Compound, Symmetry, System, Method, Remark, Result
PdLi2TeO6, R3, "Te-site Sb, substitution level 1/4", r2SCAN, -, lattice constant a 5.132 Å; lattice constant c 14.25 Å; mean distance from the doped site to its 6 nearest neighbours 1.994 Å; change in volume per atom 0.192 %
CuIn4, P4/nbm, -, HSEsol, -, density of states within about 0.2 eV of the Fermi level 0.353 states/eV per atom
(100)-oriented VHfGe surface, P4/nmm, 7.3 Å thick film, HSE06, -, density of states within about 0.2 eV of the Fermi level 0.565 states/eV per atom
AlGa2Ni, Cmcm, -, r2SCAN, doubtful: it includes the strain energy of another functional's geometry, formation energy -0.3 eV/atom
Pb2Ca2TeS3, I4/mmm, -, r2SCAN, -, formation energy -1.4 eV/atom
HfGe2, C2/c, "Hf-site Ta, substitution level 1/10", PBEsol, -, density of states within about 0.4 eV of the Fermi level 0.326 states/eV per atom
Cu3SbTe4, I-42m, -, PET-OMat-S (machine-learned potential), -, lowest optical phonon at the zone centre (negative if imaginary) 45.37 cm⁻¹
(11-20)-oriented Al6Au3Co surface, P3m1, 8.5 Å thick film, MACE-MPA-0 (machine-learned potential), -, surface energy 1.0 J/m2